Calculated properties

formula & space group & system & theory & remark & electron effective mass m* [mₑ] & measured \\
\hline
YScTaNbO8 & P2 & -3.6% uniaxial strain along [001], other dimensions held & LAK & - & 2.21 & - \\
Hf2ZrTiO8 & Cm & - & DFT-PBEsol & - & 1.04 & - \\
ScAlN₂ & R3̄m & - & vdW-DF-cx & - & 0.36 & - \\
GeSi₃O₈ & C2/m & +0.75% biaxial strain in the (100) plane & DFT (LDA) & - & 0.49 & - \\
GeSb₂SeTe₃ & - & freestanding sheet, -1.5% biaxial strain in its plane & DFT-PBEsol & - & 0.10 & - \\
BaSrZr₂O₆ & Amm2 & - & DFT (r2SCAN) & - & 0.52 & - \\
RuO₄ & C2/c & at 2 GPa & r2SCAN+rVV10 & - & 2.55 & - \\
Al₅C₃N & P6₃/mmc & +1% uniaxial strain along [0001] & PBE+D3 & - & 0.35 & - \\
TlBr & Cmcm & - & GLLB-SC & - & 0.32 & TlBr (cubic, Pm-3m): electron mass 0.5 m_e (polaron) \\
Cd₂MnSeTe₂ & Imm2 & -2% biaxial strain in the (001) plane & DFT (LDA) & doubtful: the gap is so narrow that the bands may be inverted & 0.04 & - \\
In6Te2Se3S & Cm & - & PBE+D3 & - & 0.10 & - \\
InAl₂As₃ & P3m1 & - & PBE+D3 & - & 0.07 & - \\
MgHgZnTe₃ & Imm2 & +2% uniaxial strain along [010], other dimensions held & PBEsol+U & - & 0.07 & - \\
Mg₃ZnSi₂O₈ & R3̄m & +0.8% biaxial strain in the (0001) plane & DFT-PBE & - & 0.35 & - \\
Pb₂HfSnO₆ & Fm3̄m & - & DFT-PBEsol & - & 0.28 & - \\
BaCaSn₂O₆ & P4/mmm & - & revTPSS & - & 0.19 & - \\
chalcopyrite ZnGeP2 & I-42d & +0.5% uniaxial strain along [001] & WC & - & 0.35 & - \\
BAl₃N₄ & Cm & - & DFT (r2SCAN) & - & 0.44 & - \\
Ag₂TaNbO₆ & R3 & - & DFT-PBE & - & 0.85 & - \\
BaPbSn₂O₆ & Amm2 & - & DFT-PBEsol & - & 0.35 & - \\
Al₂BAs₃ & P3m1 & - & DFT (LDA) & doubtful: the gap is so narrow that the bands may be inverted & 0.10 & - \\
WMoSe₄ & P6̄m2 & - & PBE+D3(BJ) & - & 0.49 & - \\
CdHgBr₄ & P4̄m2 & - & PBE+D3 & - & 0.31 & - \\
Si₂N₂O & Cmc2₁ & -0.8% biaxial strain in the (001) plane & DFT (r2SCAN) & - & 0.46 & - \\